Q: What does PBEsol give for the neutral point defect Zr_V in tetragonal ZrVF6 in I4/mmm (32-atom supercell, elemental reference states)?
A: The defect formation enthalpy ΔH_f is 0.0 eV.

Task: estimate the PBEsol result for a neutral C vacancy (next to 2 Ge and 1 Sn) in a sheet of SnGeC2 (32-atom cell, from the pure elements).
Answer: defect formation enthalpy ΔH_f 0.3 eV

Task: estimate the PBEsol result for the neutral point defect Tl_i in hexagonal Tl3ClBr2 in P-6m2 ((0001) biaxial strain ε = -2.4% (indexed on the ordered crystal's axes), 24 atoms per cell, elemental reference states) (remark: doubtful: it includes the strain energy of another functional's geometry).
Answer: defect formation enthalpy ΔH_f 0.7 eV

Task: estimate the LDA result for a neutral Zr vacancy in BaZrO3 in I4/mcm (30-atom cell, from the pure elements) (remark: doubtful: it includes the strain energy of another functional's geometry).
Answer: defect formation enthalpy ΔH_f 17.4 eV

Q: What does SevenNet-l3i5+D3(BJ) (machine-learned potential) give for the neutral point defect Zr_Hf in tetragonal HfZrO4 (HZO) in I41/a (24-atom supercell, elemental reference states)?
A: The defect formation enthalpy ΔH_f is 0.6 eV.

Q: What does PBEsol give for the neutral point defect Ni_Se in tetragonal KNi2Se2 in I4/mmm (25-atom supercell, elemental reference states)?
A: The defect formation enthalpy ΔH_f is 3.4 eV.

Task: estimate the MS2 result for the neutral point defect Ge_C (site 1 of 3) in monoclinic Ge2Si7C3 in Cm (36-atom supercell, elemental reference states) (remark: doubtful: it includes the strain energy of another functional's geometry).
Answer: defect formation enthalpy ΔH_f -1.1 eV

Q: What does PBE give for the neutral point defect Y_i in tetragonal Y2PtZn in P4/mmm (32-atom supercell, elemental reference states)?
A: The defect formation enthalpy ΔH_f is 3.2 eV.

Q: What does LDA give for the neutral point defect V_Se in orthorhombic Mo2S3Se in Pmn21 (24-atom supercell, elemental reference states) (remark: doubtful: it includes the strain energy of another functional's geometry)?
A: The defect formation enthalpy ΔH_f is 2.9 eV.

Task: estimate the PBEsol result for the neutral point defect V_O (site 5 of 6) in orthorhombic Ta3NbO10 in Amm2 (28-atom supercell, elemental reference states).
Answer: defect formation enthalpy ΔH_f 6.0 eV

Task: estimate the RPBE result for the neutral point defect N_i in monoclinic Ge2SiN4 in Cc (28-atom supercell, elemental reference states) (remark: doubtful: it includes the strain energy of another functional's geometry).
Answer: defect formation enthalpy ΔH_f 4.0 eV

Q: What does PBEsol give for the neutral point defect P_i in tetragonal In2GaAl2P5 in I-4m2 (30-atom supercell, elemental reference states)?
A: The defect formation enthalpy ΔH_f is 2.8 eV.

Q: What does PBE give for the neutral point defect V_Si (site 1 of 2) in monoclinic SnSi4Ge5 in Cm (30-atom supercell, elemental reference states) (remark: doubtful: it includes the strain energy of another functional's geometry)?
A: The defect formation enthalpy ΔH_f is 1.2 eV.

Q: What does PBEsol give for a neutral Ge vacancy in GeSi7 in Pm (32-atom cell, Ge-rich) (remark: doubtful)?
A: The defect formation enthalpy ΔH_f is 3.3 eV.

Q: What does r²SCAN give for the neutral point defect O_i in cubic HfTi3N4 in Pm-3m (32-atom supercell, elemental reference states)?
A: The defect formation enthalpy ΔH_f is 0.9 eV.

Q: What does LDA give for a neutral O vacancy (4-fold site) in Cd2SnO4 in Pbam (28-atom cell, from the pure elements) (remark: doubtful: it includes the strain energy of another functional's geometry)?
A: The defect formation enthalpy ΔH_f is 4.5 eV.

Task: estimate the PET-OMat-S (machine-learned potential) result for the neutral point defect Al_Mo in A15 Mo3Al (32-atom host supercell, Al-rich regime).
Answer: defect formation enthalpy ΔH_f 0.3 eV

Q: What does PBE give for the neutral point defect V_Al in hexagonal Ti2AlN in P63/mmc (32-atom supercell, elemental reference states)?
A: The defect formation enthalpy ΔH_f is 3.1 eV.

Q: What does r²SCAN give for the neutral point defect V_Hf (site 2 of 2) in monoclinic Hf3CN2 in C2/m (30-atom supercell, elemental reference states)?
A: The defect formation enthalpy ΔH_f is 3.5 eV.

Q: What does PET-MAD-S 1.6 (machine-learned potential) give for the neutral point defect V_Ag in cubic Ta3Ag in Pm-3n (32-atom host supercell, Ag-rich regime)?
A: The defect formation enthalpy ΔH_f is 2.3 eV.

Q: What does PW91 give for a neutral Si vacancy in SiGe in Cmc21 (under +2.4% of biaxial strain in the (10-10) plane, 32-atom cell, Ge-rich) (remark: doubtful: it includes the strain energy of another functional's geometry)?
A: The defect formation enthalpy ΔH_f is 2.6 eV.

Task: estimate the rev-vdW-DF2 result for the neutral point defect Li_i in orthorhombic W3MoS8 in Pmm2 (24-atom supercell, elemental reference states) (remark: doubtful: it includes the strain energy of another functional's geometry).
Answer: defect formation enthalpy ΔH_f -0.1 eV

Task: estimate the PBEsol result for the neutral point defect V_Al (site 3 of 3) in rhombohedral GaAl3O6 in R3 (40-atom supercell, elemental reference states) (remark: doubtful).
Answer: defect formation enthalpy ΔH_f 12.2 eV

Q: What does PBE give for the neutral point defect V_Fe in B2 iron monoaluminide (32-atom host supercell, Fe-rich regime)?
A: The defect formation enthalpy ΔH_f is 0.7 eV.

Q: What does rev-vdW-DF2 give for the neutral point defect V_Co (12-fold site) in hexagonal Co2Al5 in P63/mmc (28-atom host supercell, Al-rich regime)?
A: The defect formation enthalpy ΔH_f is 0.6 eV.

Q: What does PBE give for the neutral point defect V_Nb in rhombohedral Li2TaNbO6 in R3 (40-atom supercell, elemental reference states)?
A: The defect formation enthalpy ΔH_f is 16.0 eV.

Task: estimate the PET-OMat-S (machine-learned potential) result for the neutral point defect Mo_Te in hexagonal W3MoSe6Te2 in P-6m2 (36-atom supercell, elemental reference states) (remark: doubtful: it includes the strain energy of another functional's geometry).
Answer: defect formation enthalpy ΔH_f 3.3 eV

Q: What does rVV10 give for the neutral point defect Te_Bi in rhombohedral GeBiSbTe4 in R3m (28-atom supercell, elemental reference states)?
A: The defect formation enthalpy ΔH_f is 1.1 eV.

Task: estimate the PBEsol result for the neutral point defect H_i in wurtzite gallium nitride (36-atom host supercell, Ga-rich regime).
Answer: defect formation enthalpy ΔH_f 2.8 eV

Task: estimate the PBEsol result for the neutral point defect V_Si in B27 titanium monosilicide (32-atom host supercell, Si-rich regime) (remark: doubtful: it includes the strain energy of another functional's geometry).
Answer: defect formation enthalpy ΔH_f 3.2 eV

Task: estimate the optB88-vdW result for the neutral point defect V_Se (next to 3 Ta) in hexagonal TaTiSe4 in P-6m2 (24-atom supercell, elemental reference states) (remark: doubtful: it includes the strain energy of another functional's geometry).
Answer: defect formation enthalpy ΔH_f 2.4 eV

Task: estimate the LDA result for a neutral Ti-on-Sr antisite in cubic SrTiO3 in Pm-3m (40-atom cell, from the pure elements).
Answer: defect formation enthalpy ΔH_f 5.4 eV